DFT-r2SCAN gives SrCa2Au3 (space group Cmmm) a volume of 25 Å³ per atom.
r2SCAN+rVV10 predicts that Bi4PbS7 (space group Cm) has a volume of 26 Å³ per atom.
DFT-r2SCAN predicts that Ba2CaCuSb2F14 (space group C2/c) has a volume of 16 Å³ per atom.
DFT-r2SCAN gives Ba7RhAu4 (space group Cm) a volume of 39 Å³ per atom.